{"compound": "cubic K₂Te", "space_group": "Fm-3m, cubic", "system": "tellurium-site antimony (Sb(Te)), 1/8 substitution", "method": "DFT (r2SCAN)", "remark": "doubtful", "substitutional energy [eV]": 2.8}
{"compound": "Mg2CdZn3O6", "space_group": "P3m1", "system": "F substituting for O (site 5 of 6), 1 in 18", "method": "SevenNet-0 (machine-learned potential)", "substitutional energy [eV]": -0.9}
{"compound": "trigonal NbWSe₃Te", "space_group": "P3m1, trigonal", "system": "selenium-site antimony (Sb(Se)) (site 3 of 3), 1-in-12 doping, with -1% equibiaxial strain parallel to (0001)", "method": "rev-vdW-DF2", "substitutional energy [eV]": 1.9}
{"compound": "Mg2Hg", "space_group": "Pnma", "system": "Al substituting for Hg, 1 in 8", "method": "PET-OMat-S (machine-learned potential)", "substitutional energy [eV]": 0.8}
{"compound": "InGaZnO4", "space_group": "R3m", "system": "H substituting for O (next to 3 In and 1 Zn), 1 in 16", "method": "SevenNet-0 (machine-learned potential)", "substitutional energy [eV]": 3.8}
{"compound": "Co3Pd", "space_group": "Pmm2", "system": "In substituting for Pd, 1 in 8", "method": "PET-OMat-S (machine-learned potential)", "substitutional energy [eV]": 0.6}
{"compound": "monoclinic Be₃ZnO₃Se", "space_group": "Pm, monoclinic", "system": "zinc-site copper (Cu(Zn)), 1/4 substitution", "method": "MACE-MPA-0+D3(BJ) (machine-learned potential)", "substitutional energy [eV]": 0.8}
{"compound": "SrTiO3", "space_group": "P4/mmm", "system": "Y substituting for Sr, under +1% of biaxial strain in the (001) plane, 1 in 6", "method": "RPBE", "remark": "doubtful: it includes the strain energy of another functional's geometry", "substitutional energy [eV]": -0.3}
{"compound": "half-Heusler ScPtSb", "system": "scandium-site zirconium (Zr(Sc)), 1/16 substitution", "method": "DFT-PBEsol", "substitutional energy [eV]": 1.2}
{"compound": "tetragonal Ti₂CN", "space_group": "P4/mmm, tetragonal", "system": "titanium-site zirconium (Zr(Ti)) (next to 4 C and 2 N), 1/16 substitution", "method": "DFT-PBE", "substitutional energy [eV]": 0.6}
{"compound": "IrAl2", "space_group": "P4/mmm", "system": "Sn substituting for Al, 1 in 16", "method": "vdW-DF-cx", "remark": "doubtful: it includes the strain energy of another functional's geometry", "substitutional energy [eV]": 0.7}
{"compound": "FeSb₃ skutterudite", "system": "antimony-site tin (Sn(Sb)), 1/24 substitution", "method": "DFT-PBEsol", "substitutional energy [eV]": 0.4}